With HSE06 with spin-orbit coupling where it matters, averaged at 300 K, over all directions, we obtain for chalcopyrite AgAlSe2 (space group I-42d) an average hole effective mass (HSE06) of 0.93 mₑ.
With HSE06 with spin-orbit coupling where it matters, averaged at 300 K, over all directions, we obtain for rocksalt SrTe an average hole effective mass (HSE06) of 0.52 mₑ.